TS3, acid (H$_3$O⁺) hydrolysis of the Si-N bond of SiF$_3$-NHCH$_3$ (SiCN cluster), aq., 3 further explicit waters, etchant at 1 mol/L, associative path; at this point: Si-N breaks and H transfer by B3LYP-D4/C-PCM => Si–N(leaving group) distance 2.872 angstrom, magnitude of the imaginary frequency ν‡ 211 cm-1
O vacancy near the interface of monoclinic HfO$_2$(001) on amorphous SiO$_2$, 0.6 Å into the amorphous SiO2 from interface 2, total charge +1, reaction: H in the O vacancy → the vacancy + H on a nearby anion by HISS + transition-state theory with a kT/h prefactor (remark: one path at one site in one model; not checked against measurements) => log10 k$_f$ (k$_f$ in s⁻¹, ZPE-corrected) at 125 °C -23.1, log10 k$_f$ (k$_f$ in s⁻¹, ZPE-corrected) at 400 °C -8.2
rhombohedral bismuth(III) telluride, Pd$_\text{i}$ defect, each chemical potential set to the energy per atom of the pure element by r2SCAN+rVV10 with HSE06 band edges (remark: a lower state may be missing; not checked against measurements) => formation energy for E$_F$ in the middle of the band gap 0.27 eV, most stable charge state with the Fermi level at midgap 0.00 e
the reaction Co(CH2CHCH2)(CO)3(g) + 9/2 O2(g) → Co(s) + 6 CO2(g) + 5/2 H2(g) by r2SCAN+rVV10//rev-vdW-DF2 (remark: this method missed its lab check, putting depositions too far uphill) => ΔE$_{el}$ for the reaction -18.83 eV, Gibbs free energy of reaction at 200 °C and 1 bar partial pressure of each gas -20.48 eV, Gibbs free energy of reaction at 300 °C and 1 bar partial pressure of each gas -20.76 eV, Gibbs free energy of reaction at 400 °C and 1 bar partial pressure of each gas -21.05 eV
α-cristobalite SiO$_2$(101) slab with single (Q3) silanols at a coverage of 4.9 nm⁻², N atom (in C5H12CuNO; bonded to 3 C and Cu) of the adsorbed product of the step O-H* + Cu(dmap)2 → O-Cu(dmap)* + Hdmap (dmap = 1-dimethylamino-2-propoxo), at a coverage of 0.61/nm² by PBEsol ΔSCF on r2SCAN+rVV10 geometries (remark: its lab check passed, but had no case like this; the product may have lower forms) => N 1s binding energy (referenced to the vacuum level of the adsorbate-free surface, calibrated to one measured line) 406.52 eV
reaction 4 Ti(CH3)Cl3(g) → Ti(s) + 3 TiCl4(g) + 4 CH3(g) by CCSD(T) with measured sublimation enthalpies => Δ$_r$H(298 K) 6.82 eV
MgZn$_3$Se$_4$ in P$\bar{4}$3m, Mo$_\text{Mg}$ defect, ordered alloy, under the most favorable growth conditions for the defect, Δμ_Mo = 0 eV and Δμ_Mg = -1.83 eV relative to the elemental phases by r2SCAN with HSE06 band edges (remark: the defect may not keep this charge in a larger cell; not checked against measurements) => defect formation energy ΔH$_D$,q (q = -2, E$_F$ = E$_V$) 8.30 eV
amorphous In-Zn oxide (In:Zn = 1:2), In atom (neighbours O at 2.04, 2.06, 2.10, 2.20 and 2.47 Å; nearest metal Zn at 3.18 Å), defect-free, quenched sample 4 by r2SCAN (remark: not checked against measurements; a learned potential made the glass) => initial-state chemical shift of the In 1s binding energy from its mean in the defect-free film 0.16 eV